Calculated properties

Y4Au3Sb [I4/mmm], on the lattice of Ca4Au3Sb / HSE12s / density of states within about 0.2 eV of the Fermi level: 0.537 states/eV per atom
La4MgIn3 [No. 166] / LDA / density of states within about 0.2 eV of the Fermi level: 0.890 states/eV per atom
Ni3Ag [Pmm2] / HSE06 / density of states within about 0.2 eV of the Fermi level: 0.298 states/eV per atom / spin polarisation near the Fermi level: -27.94 % / largest spin moment on one atom: 0.906 μB
Sr2CuPd3P4 [No. 115] / SOGGA11 / density of states within about 0.2 eV of the Fermi level: 0.379 states/eV per atom
Al2Cu [No. 141] / PBEsol / density of states within about 0.2 eV of the Fermi level: 0.332 states/eV per atom / energy relative to the I4/mcm structure: 73.59 meV/atom
CoBiO3 [No. 221] / PBEsol / density of states within about 0.2 eV of the Fermi level: 0.781 states/eV per atom / spin polarisation near the Fermi level: -79.36 % / largest spin moment on one atom: 1.325 μB [experimental value: CoBiO3 (tetragonal perovskite, P4mm): ordered moment = 3.24 μB (for Co, 5 K, neutron powder diffraction)]
VMnFeGa [F-43m], +2.4% uniaxial strain along [111] / rVV10 / density of states within about 0.2 eV of the Fermi level: 0.710 states/eV per atom / mean Fermi velocity: 1.831 10⁵ m/s / spin polarisation near the Fermi level: -85.39 % / largest spin moment on one atom: 0.876 μB / magnetocrystalline anisotropy (positive for an easy axis): 0.005 meV/atom / magnetocrystalline anisotropy per volume (positive for an easy axis): 0.059 MJ/m³
ZrPdAuTl [No. 216] / HSE06 / density of states within about 0.2 eV of the Fermi level: 0.302 states/eV per atom / mean Fermi velocity: 8.270 10⁵ m/s
Ag2SnSTe2 [No. 156], in the In2SnSTe2 lattice / LDA / density of states within about 0.2 eV of the Fermi level: 0.768 states/eV per atom
Ti2Nb3Ru5 [P4/mmm], +1.5% shear strain between [001] and [110] / HISS / density of states within about 0.2 eV of the Fermi level: 0.453 states/eV per atom / energy relative to the unstrained cell: 1.149 meV/atom / shear stress: 1.673 GPa
FeAlSi2 [No. 63] / vdW-DF3-opt2 / density of states within about 0.2 eV of the Fermi level: 0.363 states/eV per atom
Mo3Si2 [No. 127] / PBEsol / density of states within about 0.2 eV of the Fermi level: 0.633 states/eV per atom / shear modulus (Hill average): 96.69 GPa / Young's modulus (Hill average): 256.2 GPa / elastic constant C11: 333.9 GPa / elastic constant C12: 220.7 GPa / elastic constant C13: 192.0 GPa
NbMo2Pt2Al4 [C222], at 4 GPa / optB86b-vdW / density of states within about 0.2 eV of the Fermi level: 0.780 states/eV per atom
diniobium nitride [No. 141] / HSE06 / density of states within about 0.2 eV of the Fermi level: 0.360 states/eV per atom
beta-dichromium nitride / WC / density of states within about 0.2 eV of the Fermi level: 1.036 states/eV per atom
LaAuCu2 [Cmcm] / r2SCAN+D4 / density of states within about 0.2 eV of the Fermi level: 0.509 states/eV per atom